First-principles data

Crystal  Symmetry  Case  Functional  Remark  Result
Ba2YAuO6  P4/mmm  P4/mmm-ordered, unlike-pair fraction 33%  r²SCAN  -  near-Fermi-level density of states (DOS, window half-width ≈ 0.4 eV) 0.726 states/eV per atom; ΔE relative to the Fm-3m configuration 180.8 meV per atom
MnFe2Ga  P4/mmm  -  HISS  -  theoretical Eg 0.00 eV
wolframite-type ScTaO4  P2/c  under uniaxial strain of +2.4% in the [010] direction  TM  -  electron effective mass 1.59 m_e
Ti4CoPt  P4/mmm  -  MACE-MPA-0 (machine-learned potential)  -  mean atomic volume 15.2 Å^3/atom
ordered Hf0.5Ti1.5SiC3  P3m1  under uniaxial strain of +1.6% in the [11-20] direction  r²SCAN  doubtful  electron effective mass 0.79 m_e
CaZnBiSb  I4/mmm  (100) biaxial strain, ε = -0.5%  PBEsol  -  mean atomic volume 25.4 Å^3/atom
FeBi6O12  R-3  -  r²SCAN  -  magnetic moment per atom 0.19 Bohr magnetons per atom
Ca2AuCu4As3  P-4m2  (001) biaxial strain, ε = -1.2%  PBEsol  -  near-Fermi-level density of states (DOS, window half-width ≈ 0.2 eV) 0.311 states/eV per atom; half-trace of the in-plane stress tensor (compression negative) -1.136 GPa